Compound	Symmetry	System	Theory	Remark	Result
LaMg2AsS5	P-1	-	r2SCAN+rVV10	-	volume 20.8 A^3/atom
Mg2SbN3	Cmme	spin-unpolarized	DFT-r2SCAN	-	volume 13.2 A^3/atom
MnFeGa2	P4/mmm	-	DFT-r2SCAN	-	net magnetization 0.00 μB/atom
Cu2NiWO5	P-1	-	r2SCAN+U	-	formation enthalpy -1.31 eV/atom
Mg2MnRuN4	P4/mmm	-	DFT-r2SCAN	-	net magnetization 0.00 μB/atom
Nb8C	I4/mmm	-	DFT-r2SCAN	-	formation enthalpy -0.10 eV/atom
Fe3Rh4In	P4/mmm	-	DFT-r2SCAN	-	shear modulus μ 68 GPa; modulus of elasticity 182 GPa
YThCrCoSi4	Pmmn	(010) surface	DFT-r2SCAN	-	E_surf 1.54 J/m²
Na10CaIn8TiS20	P2	-	DFT-HSE06	-	net magnetization 0.00 μB/atom
ZrV2O5	Cmc21	-	r2SCAN+U	-	formation enthalpy -2.95 eV/atom
Zr2OSe3	C2/m	-	r2SCAN+rVV10	-	net magnetization 0.00 μB/atom
ScSiTe3	R-3	-	diffusion Monte Carlo on cohesion (with LDA's fixed nodes)	-	E_coh (DMC) 3.96 eV/atom
Y2Ni2S5	R3	-	r2SCAN+rVV10	-	volume 20.4 A^3/atom
LaMgCo2	Pmma	-	DFT-r2SCAN	the magnetic order is undecided	max. atomic moment 1.88 Bohr magnetons; magnetization 0.45 T; absolute value of the spin polarization at EF 17 %; min(E_non-FM) − EFM 3 meV per magnetic atom
Al2Ti2O7	P1	-	DFT-r2SCAN	-	formation enthalpy -3.29 eV/atom
RbPO3	Cmcm	(111) surface	DFT-r2SCAN	-	ionization potential 6.97 eV